DFT-r2SCAN predicts that RbCu₂S₃ (C2/m) has a magnetic moment of 0.00 μB per atom.
r²SCAN+rVV10 gives Li₃Sc₅Se₈ (R3̄m) a magnetic moment of 0.00 μB per atom.